Simulation summary

At the r2SCAN+rVV10 and r2SCAN level, CuVO4 [#74] shows a wavenumber ν̃ of the most intense IR line of 755 1/cm, an IR intensity of the most intense mode of 1937 km/mol, an infrared intensity sum of 7063 km/mol and a highest longitudinal-optic (LO) polar mode frequency of 921 1/cm.
At the r2SCAN and HSE06 level, SrSnIrO6 [#163] shows a wavenumber ν̃ of the most intense IR line of 498 1/cm, an IR intensity of the most intense mode of 4530 km/mol, an infrared intensity sum of 7753 km/mol and a highest longitudinal-optic (LO) polar mode frequency of 688 1/cm.
According to DFT-r2SCAN, HgCdO2 [#166] has a wavenumber ν̃ of the most intense IR line of 599 1/cm, an IR intensity of the most intense mode of 1095 km/mol, an infrared intensity sum of 1763 km/mol and a highest longitudinal-optic (LO) polar mode frequency of 706 1/cm.
At the r2SCAN+rVV10 and r2SCAN level, orthorhombic potassium thioantimonate shows a wavenumber ν̃ of the most intense IR line of 198 1/cm, an IR intensity of the most intense mode of 233 km/mol, an infrared intensity sum of 1518 km/mol and a highest longitudinal-optic (LO) polar mode frequency of 388 1/cm.
According to DFT-r2SCAN, cesium hexafluorozirconate [#164] has a wavenumber ν̃ of the most intense IR line of 491 1/cm, an IR intensity of the most intense mode of 1169 km/mol, an infrared intensity sum of 2268 km/mol and a highest longitudinal-optic (LO) polar mode frequency of 567 1/cm.
According to r2SCAN+U and HSE06, Sc2Ti4O9 [#9] has a wavenumber ν̃ of the most intense IR line of 321 1/cm, an IR intensity of the most intense mode of 1342 km/mol, an infrared intensity sum of 17348 km/mol and a highest longitudinal-optic (LO) polar mode frequency of 735 1/cm.
According to DFT-r2SCAN, BaLu2O4 [#62] has a wavenumber ν̃ of the most intense IR line of 253 1/cm, an IR intensity of the most intense mode of 1899 km/mol, an infrared intensity sum of 5412 km/mol and a highest longitudinal-optic (LO) polar mode frequency of 578 1/cm.
According to DFT-r2SCAN, La2Te4O11 [C2/c] has a wavenumber ν̃ of the most intense IR line of 577 1/cm, an IR intensity of the most intense mode of 2302 km/mol, an infrared intensity sum of 14563 km/mol and a highest longitudinal-optic (LO) polar mode frequency of 813 1/cm.
According to r2SCAN+U and HSE06, Mn3CrO8 [#186] has a wavenumber ν̃ of the most intense IR line of 477 1/cm, an IR intensity of the most intense mode of 9138 km/mol, an infrared intensity sum of 16221 km/mol and a highest longitudinal-optic (LO) polar mode frequency of 743 1/cm.
At the DFT-r2SCAN level, CdZnO2 [#31] shows a wavenumber ν̃ of the most intense IR line of 353 1/cm, an IR intensity of the most intense mode of 722 km/mol, an infrared intensity sum of 2230 km/mol and a highest longitudinal-optic (LO) polar mode frequency of 539 1/cm.
At the r2SCAN+U and HSE06 level, Na2Ni(SeO4)2·2H2O [#2] shows a wavenumber ν̃ of the most intense IR line of 3408 1/cm, an IR intensity of the most intense mode of 4658 km/mol, an infrared intensity sum of 14279 km/mol and a highest longitudinal-optic (LO) polar mode frequency of 3474 1/cm.
According to DFT-r2SCAN, SrCuAlSe3 [#11] has a wavenumber ν̃ of the most intense IR line of 166 1/cm, an IR intensity of the most intense mode of 749 km/mol, an infrared intensity sum of 2083 km/mol and a highest longitudinal-optic (LO) polar mode frequency of 348 1/cm.